Simulation summary

AlZnCuCo (Cmm2)
functional: r2SCAN+rVV10
density of states within about 0.4 eV of the Fermi level: 0.351 states/eV per atom
spin polarisation near the Fermi level: -2.76 %
largest spin moment on one atom: 0.882 μB

RaSrSTe (R3m), +3% uniaxial strain along [0001]
functional: DFT-r2SCAN
static dielectric constant: 12.4

In5AlAs3Bi3 (P3m1)
functional: DFT-r2SCAN
volume: 32.3 Å³/atom

gold (Fm-3m), +0.75% axial strain in the [111] direction
functional: DFT-HSE06
density of states within about 0.2 eV of the Fermi level: 0.235 states/eV per atom
mean Fermi velocity: 16.32 10⁵ m/s
energy relative to the unstrained cell: 0.533 meV/atom
uniaxial stress, positive in tension: 0.954 GPa

SnAg4Pd (C2/m)
functional: DFT-PBEsol
volume: 17.1 Å³/atom

TaTiMo2 (Cmmm)
functional: EAM (force field)
lowest optical phonon at the zone centre (negative if imaginary): 83.74 cm⁻¹

calcium monoaluminate (Cmcm)
functional: MACE-MPA-0 (machine-learned potential)
formation energy: -3.09 eV/atom
experimental value: CaAl2O4 (orthorhombic): formation enthalpy = -2326 kJ/mol, or -3.444 eV/atom

IrCoHf2Zr2Si4 (C222), at the lattice parameters of Zr2Ta2CoIrSi4
functional: DFT-HSE06
calculated band gap: 0.00 eV

AlW2C (P63/mmc)
functional: r2SCAN+D3(BJ)
volume: 12.9 Å³/atom

AlTi2N MAX phase, sheared by +1.12% between the [0001] and [11-20] axes
functional: DFT-HSE06
density of states within about 0.2 eV of the Fermi level: 0.359 states/eV per atom
energy relative to the unstrained cell: 0.698 meV/atom
shear stress: 1.560 GPa

Ra2AsI (R-3m), -3% axial strain in the [11-20] direction
functional: DFT-HSE06
calculated band gap: 1.83 eV

ordered Rb0.5K0.5MgSb (P4mm)
functional: DFT-PBEsol
shear modulus (Hill average): 14.45 GPa
Young's modulus (Hill average): 36.03 GPa
elastic constant C11: 54.91 GPa
elastic constant C12: 8.03 GPa
elastic constant C13: 14.08 GPa